Formula  Space group  System  Functional  Remark  Result
amorphous In-Zn-O with In:Zn = 1:5  -  metal with a share of the trapped electrons at interstitial H (charge -1; with two electrons trapped on metals)  LAK ΔSCF on r2SCAN geometries  not checked against measurements; a learned potential made the glass; without the cell's charged background, about 0.2 eV higher per unit of positive charge; most sites may ionize in a larger cell; some sites include a lasting rearrangement of the glass; most sites are probably less stable than at charge +1  site-averaged In 3d CLS (5 In sites, site BE minus mean In BE in the defect-free film) -0.55 eV; In 3d XPS binding-energy shift from the element's average in the defect-free film (lowest of 5 sites occupied by In) -0.86 eV; Eb(In 3d, highest of 5 In sites) − Eb(In 3d, defect-free film mean) -0.26 eV; site-averaged Zn 2p CLS (10 Zn sites, site BE minus mean Zn BE in the defect-free film) -0.15 eV; Zn 2p XPS binding-energy shift from the element's average in the defect-free film (lowest of 10 sites occupied by Zn) -0.59 eV; Eb(Zn 2p, highest of 10 Zn sites) − Eb(Zn 2p, defect-free film mean) 0.52 eV
diffusion of the Ni vacancy along the Σ5 (210)[001] symmetric tilt grain boundary in CsCl-type NiAl  -  -  r²SCAN  not checked against measurements  defect segregation energy with respect to bulk NiAl (negative = bound) -0.04 eV
InGaZnO4 in the amorphous state  -  O atom (bonded to 1 In and 2 Ga; 3.14 Å from the defect) at an O vacancy (charge +2; the missing O was bonded to 1 In, 1 Ga and 1 Zn; nearest metals Zn at 2.0 Å, Ga at 2.3 Å, In at 2.5 Å, Ga at 3.1 Å and Ga at 3.3 Å)  LAK on r2SCAN geometries  such values missed their lab check; a learned potential made the glass  ¹⁷O quadrupolar coupling constant C_Q 5.18 MHz
CuAu-I ordered In0.5Ga0.5As  -  interstitial P (P_i) diffusion, an ordered alloy, path: the lowest for long-range travel within one plane, charge +1  HSE06  not checked against measurements  barrier height for migration 0.85 eV
alpha-quartz SiO2  P3221  C on Si's site next to a vacancy of O, charge -1, spin 1/2, about C1 symmetry, nucleus: O with 2 Si at 1.62 to 1.65 Å, 3.08 Å from the atom with the most spin  PBEsol on HSE06 geometries  -  isotropic hyperfine parameter a for ¹⁷O -11.1 MHz; oxygen-17 anisotropic hyperfine constant b, defined by A∥ = a + 2b -1.06 MHz; ¹⁷O quadrupole coupling constant -6.00 MHz; Voronoi spin population of the atom 0.011 electrons
Ge,Ti-codoped polar orthorhombic ZrO2 (Pca2₁) with 3.12% Ge and 3.12% Ti on the cation sites  -  fully relaxed, single Zr30GeTiO64 SQS  LDA  -  average clamped static dielectric constant 26.5; static dielectric tensor component ε11 at fixed strain, with 1 along the long axis a 21.9; clamped static relative permittivity along b 29.1; εc at fixed strain (static, polar axis) 28.6
dissociative electron attachment to gas-phase CF3OCF3 forming CF3⁻ and CF3O  -  parent molecule: bis(trifluoromethyl) ether  B2GP-PLYP-D3(BJ)//ωB97X-D3(BJ)  not checked against measurements  thermochemical threshold at 0 K 2.77 eV
aqueous oxidation of the Si-H bond of SiH(SiH3)2-H (a cluster model of silicon) by H2O2 with HF  -  1 mol dm⁻³ preassociated etchant, 3 further water molecules treated explicitly, oxidation in one elementary step  ωB97M-V/C-PCM//B3LYP-D4  this method missed its lab check; the change with temperature is unreliable; B3LYP-D4 and ωB97M-V disagree, so the saddle may be misplaced; probably too high, as this functional overestimates saddles with a long O-O bond  base-10 logarithm of the per-bond Eyring rate in s⁻¹ at 80 °C and a pre-associated etchant concentration of 1 mol L⁻¹ -13.0
isolated Mo adatom on Cu(111) with 25% Ti in the top layer  -  -  r2SCAN+rVV10  the added element's arrangement is assumed  nearest-neighbor Ti distance at the lowest-energy site 2.03 Å; perpendicular height over the clean surface's highest atom, in the most favorable site 1.63 Å; Bader charge at the preferred adsorption site -0.02 e; abs(ms) of the adatom from Hirshfeld partitioning, lowest-energy adsorption site 0.00 Bohr magnetons
the reaction 2/3 Al(CH3)3(g) + MoO2Br2(g) → Mo(s) + 2/3 AlBr3(g) + 2 CO(g) + 3 H2(g)  -  -  optB88-vdW//rev-vdW-DF2  this method missed its lab check, putting depositions too far uphill  ΔE_rxn (electronic) 2.85 eV; Gibbs reaction energy at 200 °C, all gases at 1 bar each -0.01 eV; Gibbs reaction energy at 300 °C, all gases at 1 bar each -0.48 eV; Gibbs reaction energy at 400 °C, all gases at 1 bar each -0.96 eV
the aqueous cleavage of the Si-Si bond of SiH2(OH)-SiH2CH3 (a cluster model of carbon-doped silicon) by OH⁻  -  3 further explicit waters, etchant at 1 mol/L, associative path  ωB97M-V/SMD//B3LYP-D4  this method missed its lab check  E_elec(RC) rel. to isolated reactants -72.3 kJ mol⁻¹; electronic energy of the Si–O bond-forming first transition state with respect to the separated reactants -29.3 kJ mol⁻¹; relative electronic energy of the adduct intermediate (separated reactants set to zero) -58.2 kJ mol⁻¹; electronic energy of the second transition state relative to the separated reactants (Si-Si breaks and H transfer) -26.5 kJ/mol; electronic energy ΔE of the product complex referenced to the free reactants -173.9 kJ mol⁻¹
zincblende indium(III) arsenide  -  point defect H_As, 1×10²⁰ cm⁻³ defects in the +2 charge state, H displaced on relaxation into an interstitial–vacancy-like pair, without phonon–carrier scattering  HSE06 (partly with r2SCAN force constants) + T-matrix and Boltzmann transport  the same calculation in r2SCAN missed its lab check on dopants that give free carriers  lattice thermal conductivity κL at room temperature in the mass-only approximation for defect scattering 23.6 W/m-K